Bi on Zr's site in monoclinic ZrO2 (P21/c) (charge 0, spin 1/2, about C1 symmetry, nucleus: Bi with 7 O at 2.13 to 2.43 Å, part of the defect and with the most spin) was studied in HSE06 (remark: this charge is never the stable one; the isotropic part lacks core polarization), where its ²⁰⁹Bi hyperfine coupling, principal component smallest in absolute value equals 29509 MHz, its intermediate-magnitude principal value of the ²⁰⁹Bi hyperfine tensor equals 29535 MHz and its ²⁰⁹Bi Azz (principal hyperfine value of largest magnitude) equals 29596 MHz.